Relaxed structures from a DFT study of these cases:
- C on O's site with added H near the interface of amorphous SiO2 on amorphous InGaZnO4
- C on O's site near the interface of amorphous SiO2 on amorphous InGaZnO4

They can include metastable forms and reference structures, such as a clean host or a free molecule. Learned potentials proposed many of the starting structures, and made any amorphous part.

A periodic cell (CGa20HIn20O149Si35Zn20, charge +4, net moment 1 μB), relaxed in r2SCAN:
246
Lattice="11 0 0 0 11 0 0 0 26.3236" pbc="T T T"
O 7.448 9.509 0.098
O 4.683 10.117 0.108
O 6.753 1.662 0.163
Si 9.123 9.787 0.215
O 4.675 3.415 0.472
Zn 0.42 5.683 0.509
O 1.618 7.339 0.562
Ga 6.303 10.967 0.622
Zn 8.738 2.012 0.663
O 2.108 2.359 0.666
In 5.28 5.426 0.835
O 2.172 10.297 0.77
O 9.527 5.812 0.995
O 9.135 0.163 1.099
O 9.983 8.689 1.069
Zn 2.554 3.803 1.89
O 6.736 6.657 1.926
Zn 3.867 9.392 1.941
Ga 0.748 8.548 1.971
In 1.775 0.883 2.141
O 8.86 3.138 2.234
O 0.847 4.672 2.219
H 6.603 8.699 2.243
In 8.898 7.188 2.306
O 6.375 10.75 2.401
O 4.035 5.04 2.515
C 6.154 7.739 2.51
O 4.836 7.775 2.539
Ga 10.505 3.53 2.909
O 2.407 8.348 2.91
Zn 8.288 10.716 2.883
O 0.667 10.195 3.104
O 0.328 1.911 3.212
O 10.877 7.316 3.203
O 3.45 10.878 3.172
O 5.848 2.402 3.266
Zn 3.345 6.707 3.369
O 8.573 8.946 3.52
Zn 7.718 2.564 3.635
O 2.987 2.711 3.602
Ga 4.615 3.64 3.677
In 5.29 0.5 4.053
Zn 0.668 5.733 4.103
Ga 2.215 9.813 4.191
O 8.542 0.883 4.405
O 10.255 4.387 4.583
Zn 6.95 8.319 4.581
In 10.682 0.577 4.715
O 8.253 6.782 4.686
O 2.437 6.024 4.907
In 9.945 8.171 4.954
O 5.822 9.752 5.034
Ga 2.705 2.035 5.337
O 4.826 4.43 5.339
O 1.816 0.422 5.351
O 7.382 3.179 5.547
In 8.291 5.037 5.697
O 2.843 8.879 5.659
O 4.444 1.523 5.776
O 10.824 9.775 5.806
O 0.181 6.831 6.062
O 1.981 3.488 6.34
Ga 3.284 4.925 6.3
O 10.312 1.787 6.428
Zn 10.943 3.624 6.379
Ga 1.942 7.421 6.425
Zn 4.78 8.911 6.4
In 8.192 1.37 6.527
Ga 5.757 3.476 6.722
O 6.295 7.834 7.064
O 9.58 4.837 7.319
In 2.027 10.381 7.303
O 8.287 10.459 7.338
O 3.128 6.371 7.399
O 6.812 4.899 7.522
O 6.239 1.756 7.566
Ga 4.569 0.895 7.707
Ga 10.322 6.542 7.725
Zn 10.139 9.773 7.659
O 4.16 3.838 7.841
O 9.219 7.996 7.799
O 4.187 10.082 7.793
O 2.769 1.301 7.93
Ga 7.536 8.891 7.92
O 1.495 8.457 8.001
Ga 2.44 3.024 8.406
Zn 10.479 1.596 8.535
O 8.601 2.262 8.506
Zn 5.815 6.645 8.541
O 0.402 10.897 8.56
Ga 8.032 4.053 8.712
O 0.597 3.213 8.792
O 0.562 6.015 8.921
In 2.382 7.035 9.407
Ga 6.802 1.53 9.463
O 4.399 7.698 9.543
O 6.964 9.199 9.643
O 5.03 0.785 9.676
Ga 10.845 4.557 9.839
O 6.643 3.37 9.885
Zn 4.841 4.103 9.883
O 9.027 5.024 9.929
In 4.838 9.661 9.96
O 3.13 3.051 10.188
Zn 0.939 9.797 10.222
O 6.351 6.178 10.429
O 3.568 5.564 10.566
O 2.875 10.216 10.83
O 7.66 0.788 10.881
O 10.302 10.55 10.904
In 3.161 1.219 11.111
O 1.409 8.08 11.058
In 8.386 9.771 11.086
Ga 7.994 5.928 11.268
O 9.786 2.67 11.433
O 0.594 5.017 11.439
Ga 4.825 6.766 11.37
Zn 2.421 4.306 11.55
O 8.995 7.414 11.671
In 7.749 2.672 11.932
Ga 10.595 1.065 11.965
O 1.3 1.762 12.027
O 4.835 8.591 12.039
O 5.677 2.552 12.305
In 0.19 6.999 12.388
O 7.616 4.697 12.579
Zn 10.559 3.961 12.725
In 2.741 9.018 12.818
O 7.644 9.571 12.994
O 4.613 5.806 13.078
O 3.607 1.182 13.152
O 2.234 6.946 13.362
O 9.922 0.162 13.478
O 2.518 4.244 13.475
Si 5.136 1.61 13.553
Zn 8.56 7.943 13.625
Ga 5.795 9.264 13.591
O 5.951 0.207 13.663
O 10.2 5.638 13.672
O 10.451 8.496 13.699
O 1.38 10.282 13.744
In 5.997 4.316 13.949
Si 3.157 5.707 13.906
Zn 7.907 0.254 14.062
In 1.925 2.155 14.084
O 8.224 2.191 14.071
O 10.855 2.76 14.18
Si 10.859 9.991 14.18
O 6.616 7.741 14.351
O 4.092 9.265 14.526
O 5.183 2.615 14.786
Si 9.474 2.652 15.044
Si 9.762 5.58 15.237
O 8.652 6.773 15.445
O 3.459 5.746 15.483
O 9.11 4.142 15.571
O 6.403 5.349 15.602
Si 6.99 6.809 15.642
O 10.406 10.117 15.746
O 2.081 2.141 16.054
O 0.058 5.829 16.139
Si 4.039 9.757 16.104
O 9.732 1.641 16.267
O 5.404 10.611 16.263
O 7.912 10.857 16.401
O 2.75 10.633 16.48
Si 9.527 0.092 16.691
O 4.379 3.78 17.005
Si 3.595 5.169 17.005
O 6.599 7.546 17.013
O 4.146 8.523 17.127
Si 6.516 0.23 17.237
Si 2.464 1.087 17.188
O 6.312 1.825 17.387
O 2.095 5.019 17.605
Si 0.596 5.613 17.64
Si 4.971 2.6 17.912
Si 5.217 7.56 17.866
O 3.797 1.489 18.043
O 4.468 6.144 17.963
O 9.891 10.843 18.23
O 1.26 0.966 18.259
O 0.602 7.082 18.321
O 10.598 4.637 18.469
O 6.482 10.549 18.705
Si 10.904 0.792 19.092
O 10.06 2.161 19.3
O 5.391 3.252 19.346
O 5.699 8.093 19.321
Si 10.374 3.67 19.741
O 2.623 8.132 19.697
Si 1.143 7.468 19.777
Si 5.885 9.61 19.873
O 3.169 4.312 20.317
O 4.392 10.001 20.399
O 0.255 0.148 20.527
O 0.161 8.519 20.514
O 0.72 3.568 20.626
Si 4.728 4.025 20.575
O 9.19 4.26 20.719
O 1.235 6.132 20.683
O 5.394 5.481 20.904
Si 3.349 8.89 20.935
Si 1.789 4.672 21.047
O 6.816 9.674 21.194
Si 0.612 9.826 21.363
O 2.185 9.667 21.759
O 4.872 3.127 21.918
O 4.07 7.726 21.852
Si 5.043 6.468 22.124
Si 8.827 4.017 22.263
O 6.108 0.911 22.426
O 7.472 3.184 22.443
Si 6.726 10.442 22.622
O 1.971 4.65 22.655
O 6.466 7.062 22.654
Si 6.059 2.467 22.772
O 10.815 9.887 22.762
O 10.084 3.342 23.022
O 8.915 8.09 23.139
O 8.262 10.639 23.123
O 8.579 5.426 23.152
O 4.404 5.564 23.359
Si 7.886 6.888 23.374
Si 9.433 9.606 23.485
O 5.852 9.691 23.763
Si 2.968 4.956 23.851
O 5.71 2.694 24.343
Si 10.569 3.288 24.562
O 0.766 2.217 24.744
O 2.999 3.588 24.751
O 2.376 6.167 24.785
O 7.514 6.878 24.99
O 2.867 8.918 25.03
O 3.003 0.804 25.05
O 9.741 9.807 25.072
O 10.875 4.792 25.154
In 5.984 8.352 25.218
Si 2.269 2.263 25.349
O 9.215 2.935 25.418
In 8.692 5.085 25.619
Si 2.772 7.419 25.705
Si 3.126 10.359 25.775
Si 5.945 2.975 25.896
O 6.834 4.358 26.141
O 4.404 7.148 26.139

A periodic cell (CGa20HIn20O149Si35Zn20, charge +3), relaxed in r2SCAN:
246
Lattice="11 0 0 0 11 0 0 0 26.3236" pbc="T T T"
O 7.502 9.521 0.143
O 6.742 1.673 0.249
Si 9.15 9.947 0.155
Zn 0.57 5.63 0.44
O 4.739 3.514 0.467
O 2.211 2.298 0.641
O 1.818 7.288 0.645
Ga 6.305 10.959 0.635
Zn 8.729 2.081 0.708
O 10.199 8.9 0.804
O 2.162 10.204 0.777
O 9.637 5.883 0.88
In 5.527 5.444 0.965
O 9.07 0.234 1.158
Zn 2.727 3.773 1.821
Ga 1.364 8.676 1.892
In 9.336 7.487 1.993
O 0.962 4.621 2.1
In 1.969 0.868 2.161
O 8.96 3.186 2.249
O 6.28 10.592 2.42
O 3.997 5.082 2.515
H 7.526 6.63 2.637
C 6.503 6.217 2.82
Zn 4.894 9.206 2.832
Ga 10.64 3.51 2.866
O 3.063 8.415 2.922
Zn 8.244 10.684 2.903
O 0.203 7.46 3.071
O 0.941 10.11 3.13
O 0.427 1.855 3.168
O 3.608 10.981 3.23
O 5.944 2.44 3.254
O 5.724 7.278 3.389
O 8.583 8.852 3.382
O 3.163 2.758 3.58
Zn 3.679 6.693 3.551
Zn 7.804 2.721 3.676
Ga 4.846 3.847 3.673
O 6.611 5.155 3.687
Zn 0.851 5.746 3.911
In 5.345 0.701 4.146
Ga 2.457 9.873 4.216
O 8.544 0.892 4.366
O 10.45 4.472 4.449
In 10.74 0.619 4.711
Zn 7.002 8.318 4.677
In 10.098 8.191 4.81
O 5.621 9.685 4.811
O 2.468 6.102 4.941
Ga 2.732 2.136 5.268
O 8.356 7.124 5.317
O 1.884 0.486 5.368
O 4.729 4.397 5.44
O 7.32 3.145 5.625
In 7.806 5.214 5.681
O 2.825 8.904 5.724
O 10.798 9.825 5.779
O 4.45 1.633 5.897
O 0.173 6.912 6.097
Zn 10.792 3.733 6.236
O 1.923 3.485 6.349
Ga 3.193 4.925 6.328
O 10.286 1.85 6.378
Zn 4.76 8.934 6.407
In 8.181 1.365 6.524
Ga 1.916 7.44 6.486
Ga 5.62 3.347 6.749
O 6.205 7.837 7.1
O 9.367 4.885 7.189
O 8.193 10.381 7.171
In 1.978 10.42 7.301
O 3.085 6.355 7.454
O 6.214 1.681 7.647
O 6.629 4.879 7.553
Ga 10.16 6.553 7.644
Zn 10.056 9.757 7.607
Ga 4.512 0.903 7.828
O 4.181 10.095 7.803
O 4.082 3.79 7.915
Ga 7.504 8.845 7.936
O 2.713 1.262 8.096
O 9.2 8.041 8.125
O 1.514 8.513 8.069
Ga 2.367 3.021 8.421
Zn 10.463 1.639 8.476
O 8.577 2.259 8.489
Zn 5.667 6.591 8.522
O 0.301 10.908 8.509
Ga 7.979 4.052 8.638
O 0.544 3.233 8.813
O 0.458 6.032 8.831
In 2.298 6.996 9.428
Ga 6.776 1.51 9.502
O 4.324 7.679 9.562
O 6.903 9.257 9.63
O 4.985 0.775 9.771
Ga 10.786 4.606 9.798
O 6.619 3.358 9.888
Zn 4.791 4.056 9.896
O 8.958 5.003 9.894
In 4.784 9.636 9.963
Zn 0.883 9.736 10.128
O 3.063 3.04 10.226
O 6.295 6.18 10.425
O 3.509 5.545 10.575
O 2.804 10.176 10.817
O 7.663 0.779 10.902
O 10.282 10.485 10.912
In 3.079 1.183 11.079
O 1.345 8.051 11.066
In 8.36 9.729 11.057
Ga 7.94 5.914 11.235
O 9.757 2.646 11.446
O 0.536 5.03 11.409
Ga 4.767 6.75 11.362
Zn 2.356 4.29 11.551
O 8.948 7.39 11.675
Ga 10.543 1.022 11.937
In 7.73 2.691 11.918
O 1.242 1.722 12.037
O 4.782 8.576 12.036
O 5.662 2.57 12.319
In 0.129 6.987 12.393
O 7.585 4.706 12.577
Zn 10.553 3.933 12.711
In 2.68 9.002 12.789
O 7.596 9.554 12.966
O 3.57 1.176 13.118
O 4.557 5.786 13.076
O 2.182 6.934 13.37
O 9.883 0.145 13.479
Si 5.092 1.601 13.537
O 2.448 4.23 13.476
O 5.911 0.2 13.638
Zn 8.507 7.931 13.61
Ga 5.748 9.255 13.568
O 10.195 5.604 13.686
O 10.399 8.481 13.716
O 1.342 10.261 13.758
In 5.945 4.291 13.921
Si 3.101 5.689 13.9
Zn 7.873 0.251 13.998
In 1.883 2.118 14.073
O 8.189 2.184 14.071
O 10.825 2.755 14.196
Si 10.818 9.976 14.186
O 6.567 7.73 14.337
O 4.044 9.258 14.504
O 5.118 2.595 14.78
Si 9.437 2.642 15.044
Si 9.727 5.559 15.239
O 8.609 6.75 15.42
O 3.409 5.717 15.478
O 9.067 4.127 15.581
O 6.356 5.325 15.574
Si 6.947 6.782 15.612
O 10.383 10.117 15.757
O 2.054 2.112 16.045
Si 4.003 9.741 16.079
O 10.998 5.815 16.176
O 5.365 10.604 16.228
O 9.695 1.64 16.278
O 7.884 10.846 16.384
O 2.715 10.606 16.485
Si 9.494 0.089 16.692
O 4.349 3.757 17.009
Si 3.556 5.139 16.994
O 6.567 7.511 16.991
O 4.121 8.503 17.097
Si 6.483 0.218 17.197
Si 2.432 1.064 17.183
O 6.277 1.81 17.372
O 2.061 4.978 17.603
Si 0.568 5.583 17.66
Si 5.182 7.53 17.835
Si 4.938 2.575 17.912
O 4.425 6.123 17.946
O 3.764 1.464 18.041
O 9.852 10.846 18.237
O 1.229 0.948 18.257
O 0.598 7.049 18.347
O 10.592 4.606 18.513
O 6.452 10.519 18.651
Si 10.883 0.767 19.107
O 5.67 8.058 19.287
O 10.059 2.142 19.357
O 5.357 3.215 19.353
O 2.641 8.069 19.71
Si 10.377 3.651 19.795
Si 1.151 7.431 19.798
Si 5.867 9.578 19.817
O 3.16 4.289 20.357
O 4.384 9.976 20.357
O 0.26 0.11 20.532
O 0.182 8.498 20.528
Si 4.723 4.001 20.59
O 0.717 3.554 20.694
O 1.221 6.107 20.717
O 9.187 4.256 20.756
O 5.401 5.457 20.89
Si 3.379 8.848 20.927
Si 1.793 4.66 21.105
O 6.819 9.637 21.109
Si 0.652 9.8 21.375
O 2.228 9.641 21.746
O 4.885 3.119 21.942
O 4.125 7.71 21.856
Si 5.093 6.442 22.125
O 6.158 0.917 22.339
Si 8.843 4.037 22.308
O 7.465 3.249 22.52
Si 6.826 10.46 22.504
O 6.532 7.02 22.617
O 2.003 4.683 22.71
Si 6.077 2.449 22.785
O 10.913 9.843 22.803
O 8.403 10.729 22.783
O 10.093 3.321 23.037
O 8.662 5.475 23.187
O 8.921 8.173 23.216
O 4.457 5.538 23.36
Si 7.919 6.935 23.41
Si 9.458 9.714 23.423
O 6.114 9.682 23.718
Si 3.054 4.881 23.891
O 5.72 2.57 24.365
Si 10.628 3.237 24.563
O 0.815 2.157 24.724
O 3.081 3.451 24.684
O 2.533 6.03 24.948
O 7.53 6.896 25.013
O 9.599 10.18 24.971
O 3.006 0.679 25.07
O 10.963 4.748 25.117
O 2.97 8.814 25.064
Si 2.322 2.158 25.327
In 6.026 8.428 25.257
O 9.29 2.908 25.439
In 8.771 5.073 25.551
Si 2.968 7.339 25.785
Si 3.199 10.253 25.837
Si 5.974 2.977 25.895
O 6.936 4.306 26.038
O 4.575 7.143 26.221
O 4.79 10.104 26.31

A periodic cell (CGa20HIn20O149Si35Zn20, charge +3), relaxed in r2SCAN:
246
Lattice="11 0 0 0 11 0 0 0 26.3236" pbc="T T T"
O 6.797 1.595 0.164
O 7.463 9.447 0.167
Si 9.134 9.816 0.243
O 4.673 10.07 0.254
Zn 0.535 5.657 0.402
O 4.795 3.406 0.461
O 1.697 7.315 0.594
Zn 8.768 2.013 0.693
O 2.16 2.386 0.673
O 9.66 5.943 0.706
Ga 6.327 10.929 0.658
O 1.997 10.285 0.755
In 5.527 5.354 0.871
O 10.099 8.771 1.027
O 9.056 0.163 1.162
Zn 2.588 3.865 1.889
Ga 0.969 8.652 1.878
In 9.026 7.24 2.135
In 1.844 0.904 2.154
O 8.891 3.183 2.215
O 0.854 4.695 2.178
Zn 4.466 9.391 2.292
O 6.237 10.635 2.442
O 4.046 5.099 2.498
C 7.182 5.902 2.45
H 5.792 7.288 2.602
O 2.706 8.432 2.824
Ga 10.537 3.558 2.898
Zn 8.19 10.697 2.931
O 10.977 7.415 3.131
O 0.764 10.184 3.144
O 0.359 1.93 3.2
O 3.528 10.954 3.192
O 5.877 2.442 3.271
O 5.333 7.82 3.271
O 6.995 5.181 3.421
Zn 3.525 6.778 3.444
O 8.482 8.902 3.43
O 3.034 2.768 3.587
Zn 7.753 2.656 3.652
Ga 4.671 3.738 3.66
Zn 0.704 5.804 4.021
In 5.308 0.64 4.148
Ga 2.325 9.84 4.157
O 8.538 0.918 4.377
O 10.245 4.494 4.52
Zn 6.895 8.432 4.585
In 10.703 0.615 4.709
O 2.43 6.103 4.89
In 9.956 8.249 4.85
O 8.221 7.117 5.249
O 5.875 9.952 5.171
O 1.846 0.482 5.347
Ga 2.683 2.126 5.314
O 4.795 4.491 5.349
O 7.365 3.201 5.58
In 8.136 5.153 5.655
O 2.844 8.92 5.662
O 4.427 1.692 5.843
O 10.768 9.835 5.817
O 0.147 6.933 6.063
O 1.928 3.552 6.319
Zn 10.86 3.72 6.308
Ga 3.239 4.979 6.281
O 10.291 1.857 6.391
Ga 1.905 7.478 6.434
Zn 4.766 8.992 6.42
In 8.171 1.382 6.519
Ga 5.688 3.461 6.706
O 6.193 7.892 7.146
O 9.494 4.901 7.272
In 1.981 10.45 7.288
O 8.254 10.48 7.348
O 3.072 6.404 7.405
O 6.721 4.912 7.532
O 6.214 1.759 7.597
Ga 10.229 6.61 7.681
Zn 10.098 9.791 7.678
Ga 4.523 0.95 7.759
O 4.128 10.144 7.811
O 4.107 3.876 7.852
Ga 7.509 8.899 7.93
O 2.723 1.347 7.981
O 1.49 8.531 8.019
O 9.205 8.066 8.093
Ga 2.397 3.082 8.401
Zn 10.465 1.661 8.489
O 8.581 2.293 8.49
Zn 5.747 6.637 8.542
O 0.358 10.953 8.554
Ga 7.991 4.08 8.669
O 0.565 3.271 8.791
O 0.497 6.079 8.877
In 2.331 7.052 9.4
Ga 6.786 1.544 9.463
O 4.344 7.712 9.565
O 6.904 9.246 9.649
O 4.995 0.817 9.716
Ga 10.805 4.631 9.799
O 6.62 3.385 9.89
Zn 4.811 4.114 9.869
O 8.978 5.021 9.922
In 4.795 9.677 9.945
O 3.094 3.073 10.195
Zn 0.911 9.791 10.173
O 6.308 6.192 10.436
O 3.522 5.577 10.562
O 2.834 10.222 10.823
O 7.65 0.802 10.88
O 10.284 10.513 10.922
In 3.12 1.228 11.084
O 1.375 8.088 11.068
In 8.357 9.767 11.052
Ga 7.955 5.931 11.255
O 0.551 5.039 11.418
Ga 4.776 6.781 11.361
O 9.764 2.657 11.452
Zn 2.377 4.32 11.539
O 8.967 7.403 11.685
In 7.732 2.697 11.913
Ga 10.563 1.045 11.951
O 1.265 1.749 12.03
O 4.794 8.599 12.043
O 5.669 2.568 12.324
In 0.149 7.004 12.387
O 7.593 4.711 12.583
Zn 10.555 3.95 12.715
In 2.703 9.02 12.796
O 7.609 9.576 12.966
O 3.584 1.186 13.128
O 4.571 5.806 13.074
O 2.195 6.947 13.372
O 9.902 0.162 13.488
O 2.471 4.241 13.466
Si 5.106 1.611 13.552
Zn 8.527 7.953 13.613
Ga 5.763 9.268 13.578
O 5.921 0.21 13.675
O 10.206 5.622 13.689
O 10.419 8.495 13.716
O 1.359 10.278 13.757
In 5.955 4.309 13.924
Si 3.116 5.702 13.9
Zn 7.888 0.262 14.005
In 1.897 2.139 14.074
O 8.199 2.192 14.07
O 10.836 2.764 14.196
Si 10.837 9.989 14.189
O 6.593 7.75 14.346
O 4.062 9.261 14.519
O 5.131 2.615 14.787
Si 9.447 2.647 15.045
Si 9.737 5.567 15.242
O 8.623 6.761 15.434
O 3.421 5.72 15.479
O 9.078 4.134 15.579
O 6.365 5.344 15.577
Si 6.962 6.799 15.622
O 10.401 10.122 15.759
O 2.058 2.11 16.048
Si 4.014 9.732 16.096
O 0.01 5.814 16.18
O 9.698 1.639 16.277
O 5.386 10.573 16.273
O 7.9 10.829 16.417
O 2.728 10.606 16.489
Si 9.509 0.088 16.699
O 4.36 3.756 17.006
Si 3.568 5.14 16.996
O 6.571 7.524 17.001
O 4.111 8.488 17.109
Si 6.502 0.199 17.235
Si 2.445 1.064 17.185
O 6.294 1.795 17.373
O 2.072 4.98 17.604
Si 0.577 5.583 17.665
Si 5.186 7.531 17.848
Si 4.956 2.571 17.901
O 3.78 1.464 18.037
O 4.439 6.116 17.954
O 9.878 10.838 18.24
O 1.252 0.947 18.271
O 0.606 7.05 18.352
O 10.6 4.607 18.521
O 6.471 10.526 18.708
Si 10.903 0.76 19.113
O 5.386 3.213 19.336
O 5.67 8.062 19.301
O 10.073 2.133 19.353
O 2.638 8.095 19.718
Si 10.38 3.643 19.795
Si 1.158 7.432 19.803
Si 5.878 9.57 19.864
O 3.158 4.241 20.32
O 4.395 9.974 20.406
O 0.264 0.098 20.539
O 0.176 8.479 20.546
Si 4.723 3.981 20.568
O 0.713 3.552 20.701
O 1.258 6.099 20.709
O 9.18 4.223 20.761
O 5.372 5.445 20.876
Si 3.369 8.853 20.953
Si 1.81 4.644 21.088
O 6.819 9.588 21.176
Si 0.631 9.787 21.392
O 2.206 9.628 21.777
O 4.892 3.089 21.912
O 4.111 7.697 21.865
Si 5.09 6.432 22.112
O 6.145 0.859 22.319
Si 8.843 3.967 22.309
O 7.471 3.167 22.517
O 6.545 7.001 22.561
Si 6.762 10.396 22.582
O 2.045 4.661 22.688
Si 6.064 2.392 22.758
O 10.853 9.841 22.8
O 10.1 3.255 23.029
O 8.312 10.627 23.01
O 8.639 5.397 23.204
O 8.937 8.072 23.213
O 4.483 5.538 23.369
Si 7.897 6.865 23.403
Si 9.445 9.605 23.496
O 5.942 9.669 23.776
Si 3.056 4.923 23.889
O 5.669 2.484 24.326
Si 10.691 3.176 24.54
O 0.895 2.109 24.679
O 3.089 3.531 24.743
O 2.512 6.118 24.872
O 7.457 6.84 24.987
O 0.042 4.676 25.077
O 2.947 8.88 25.102
O 9.678 9.922 25.073
O 3.109 0.749 25.163
In 5.993 8.346 25.262
Si 2.363 2.213 25.367
O 9.375 2.828 25.443
In 8.807 4.98 25.503
Si 5.998 2.892 25.838
Si 2.89 7.386 25.79
O 6.957 4.219 25.91
Si 3.127 10.302 25.907
O 4.498 7.158 26.272

A periodic cell (CGa20HIn20O149Si35Zn20, charge +3), relaxed in r2SCAN:
246
Lattice="11 0 0 0 11 0 0 0 26.3236" pbc="T T T"
O 7.518 9.75 0
O 4.687 10.158 0.046
Si 9.16 9.989 0.161
O 6.685 1.746 0.27
Zn 0.463 5.604 0.42
O 4.624 3.537 0.493
Ga 6.226 0.035 0.595
O 2.111 2.237 0.63
Zn 8.697 2.073 0.706
O 9.564 5.954 0.744
O 1.668 7.292 0.658
O 1.966 10.199 0.718
O 10.047 8.851 0.957
In 5.435 5.461 1.081
O 9.19 0.259 1.183
H 6.265 8.058 1.387
Ga 0.855 8.716 1.62
Zn 2.656 3.761 1.688
O 0.881 4.577 2.101
In 9.041 7.303 2.075
In 1.875 0.812 2.193
O 8.902 3.175 2.259
O 6.358 10.686 2.379
O 3.941 4.982 2.558
Zn 5.402 8.901 2.568
O 3.585 8.268 2.812
Ga 10.586 3.456 2.878
Zn 8.278 10.619 2.916
C 6.556 6.007 2.997
O 0.01 7.327 3.007
O 0.265 1.748 3.106
O 0.998 9.843 3.12
O 3.525 0.002 3.168
O 7.782 5.703 3.212
O 5.848 2.413 3.282
O 8.454 8.755 3.435
Zn 7.722 2.621 3.634
O 2.913 2.709 3.582
Zn 3.732 6.593 3.624
Ga 4.547 3.596 3.686
Zn 0.838 5.733 3.864
O 5.902 6.631 3.898
Ga 2.696 9.513 3.858
In 5.314 0.528 4.069
O 8.464 0.878 4.395
O 10.413 4.43 4.514
In 10.178 8.268 4.725
O 5.686 9.482 4.66
In 10.693 0.68 4.796
O 2.44 6.054 4.917
Zn 7.07 8.15 5.031
Ga 2.69 2.06 5.32
O 1.722 0.548 5.402
O 4.753 4.384 5.351
In 8.512 5.135 5.423
O 7.434 3.357 5.525
O 8.596 7.154 5.611
O 2.834 8.92 5.592
O 4.407 1.455 5.761
O 10.618 9.894 5.805
O 0.234 6.995 6.069
Ga 3.249 4.959 6.329
Zn 4.746 8.984 6.322
O 10.242 1.943 6.412
O 1.989 3.519 6.357
In 8.161 1.479 6.513
Zn 10.983 3.747 6.455
Ga 1.96 7.5 6.458
Ga 5.801 3.647 6.742
O 6.277 7.983 7.064
In 2.014 10.498 7.221
O 9.549 4.939 7.28
O 3.163 6.442 7.393
O 8.16 10.572 7.378
O 6.227 1.907 7.51
O 6.731 5.04 7.609
Ga 10.187 6.723 7.612
Ga 4.583 0.98 7.693
Zn 10.05 9.901 7.669
O 4.223 10.16 7.714
O 4.143 3.912 7.869
O 2.789 1.347 8.019
O 1.598 8.606 8.019
Ga 7.546 8.948 8.004
O 9.254 8.179 8.238
Ga 2.448 3.083 8.414
O 0.373 0.011 8.506
Zn 10.461 1.708 8.535
O 8.581 2.352 8.498
Zn 5.774 6.671 8.503
O 0.595 3.334 8.748
Ga 8.02 4.162 8.672
O 0.513 6.181 8.801
Ga 6.841 1.589 9.431
In 2.37 7.093 9.394
O 4.399 7.74 9.518
O 5.077 0.837 9.625
Ga 10.844 4.741 9.73
O 6.91 9.229 9.698
O 6.655 3.419 9.89
Zn 4.852 4.158 9.877
O 9.014 5.079 9.925
In 4.816 9.713 9.899
Zn 0.94 9.812 10.106
O 3.13 3.108 10.204
O 6.333 6.221 10.444
O 3.543 5.625 10.554
O 2.873 10.255 10.772
O 7.682 0.814 10.854
O 10.315 10.53 10.881
In 3.136 1.254 11.06
O 1.407 8.127 11.057
In 8.393 9.775 11.068
Ga 7.975 5.963 11.266
O 9.774 2.666 11.421
O 0.574 5.083 11.372
Ga 4.808 6.813 11.359
Zn 2.398 4.365 11.527
O 8.984 7.438 11.694
Ga 10.578 1.059 11.922
In 7.744 2.709 11.897
O 1.278 1.768 11.994
O 4.795 8.622 12.036
O 5.678 2.58 12.3
In 0.171 7.035 12.373
O 7.614 4.725 12.579
Zn 10.566 3.974 12.659
In 2.716 9.047 12.785
O 7.62 9.591 12.974
O 3.592 1.206 13.104
O 4.585 5.824 13.07
O 2.211 6.971 13.364
O 9.909 0.174 13.451
Si 5.114 1.632 13.533
O 2.476 4.269 13.451
Zn 8.543 7.976 13.627
Ga 5.767 9.286 13.576
O 5.923 0.227 13.656
O 10.222 5.638 13.657
O 10.442 8.514 13.708
O 1.37 10.31 13.739
In 5.976 4.329 13.919
Si 3.129 5.725 13.895
Zn 7.888 0.279 13.998
In 1.901 2.164 14.04
O 8.203 2.202 14.044
O 10.838 2.786 14.152
Si 10.846 10.014 14.169
O 6.598 7.778 14.361
O 4.066 9.286 14.518
O 5.142 2.636 14.767
Si 9.455 2.665 15.008
Si 9.749 5.577 15.21
O 8.636 6.774 15.416
O 9.075 4.149 15.539
O 3.427 5.735 15.476
O 6.374 5.365 15.575
Si 6.973 6.818 15.629
O 10.386 10.146 15.733
O 2.082 2.133 16.009
O 0.025 5.798 16.149
Si 4.018 9.762 16.096
O 9.704 1.661 16.243
O 5.375 10.626 16.265
O 7.887 10.864 16.413
O 2.718 10.62 16.488
Si 9.5 0.115 16.676
O 4.377 3.784 17.017
Si 3.575 5.162 16.997
O 6.592 7.53 17.018
O 4.142 8.524 17.112
Si 6.492 0.23 17.243
Si 2.437 1.091 17.16
O 6.289 1.825 17.399
O 2.076 4.984 17.599
Si 0.577 5.581 17.642
Si 4.941 2.59 17.921
Si 5.202 7.557 17.861
O 3.763 1.484 18.026
O 4.436 6.15 17.954
O 1.22 1.014 18.222
O 9.869 10.865 18.215
O 0.602 7.055 18.309
O 10.583 4.624 18.503
O 6.448 10.546 18.711
Si 10.884 0.804 19.08
O 10.03 2.161 19.333
O 5.68 8.09 19.319
O 5.333 3.204 19.378
O 2.621 8.104 19.689
Si 10.324 3.673 19.781
Si 1.141 7.444 19.763
Si 5.855 9.605 19.884
O 3.091 4.201 20.368
O 4.357 9.982 20.402
O 0.272 0.133 20.491
O 0.148 8.503 20.471
Si 4.658 3.951 20.616
O 0.636 3.579 20.714
O 9.115 4.262 20.735
O 1.232 6.118 20.682
O 5.291 5.418 20.921
Si 3.334 8.853 20.941
Si 1.743 4.658 21.103
O 6.769 9.689 21.211
Si 0.598 9.803 21.329
O 2.161 9.626 21.752
O 4.048 7.691 21.859
O 4.827 3.047 21.955
Si 5.009 6.424 22.146
Si 8.761 4.002 22.281
O 7.413 3.152 22.458
O 6.024 0.841 22.612
O 6.478 6.973 22.559
O 1.932 4.696 22.71
O 10.782 9.86 22.708
Si 6.691 10.369 22.689
Si 6.012 2.422 22.839
O 10.016 3.291 23.01
O 8.246 10.652 23.086
O 8.541 5.418 23.202
O 8.888 8.101 23.232
O 4.365 5.535 23.397
Si 7.819 6.913 23.411
Si 9.418 9.639 23.48
O 5.956 9.462 23.796
Si 2.96 4.869 23.914
O 5.693 2.744 24.4
Si 10.531 3.191 24.54
O 0.702 2.093 24.718
O 2.964 3.419 24.687
O 2.918 0.644 25.045
O 2.404 5.993 24.987
O 7.429 6.869 25.011
O 9.803 10.001 25.027
O 10.89 4.68 25.112
O 2.926 8.769 25.119
Si 2.214 2.11 25.311
O 9.163 2.88 25.393
In 8.675 5.046 25.497
In 5.983 8.386 25.507
Si 2.865 7.294 25.831
Si 3.102 10.236 25.852
Si 5.9 3.051 25.952
O 6.86 4.37 26.21
O 4.443 7.012 26.272
